hexagonal YAgSn (P6̄2m, hexagonal) was studied in DFT (r2SCAN), where its elastic constant (C11) equals 125 GPa, its elastic constant (C12) equals 43.0 GPa, its elastic constant (C13) equals 60.7 GPa, its elastic constant (C33) equals 129 GPa and its elastic constant (C44) equals 55.7 GPa. Within DFT (r2SCAN), Y2NbCo2 (Immm) is found to have an elastic constant (C44) of 27.2 GPa, an elastic constant (C55) of 41.2 GPa and an elastic constant (C66) of 47.2 GPa. α-Hf₂O(PO₄)₂ was studied in DFT (r2SCAN), where its elastic constant (C46) equals 1.3 GPa. orthorhombic YMg₄Al₂ (Cmmm, orthorhombic) was studied in DFT (r2SCAN), where its elastic constant (C11) equals 73.7 GPa, its elastic constant (C12) equals 33.6 GPa, its elastic constant (C13) equals 44.0 GPa, its elastic constant (C22) equals 90.5 GPa, its elastic constant (C23) equals 36.7 GPa and its elastic constant (C33) equals 70.7 GPa.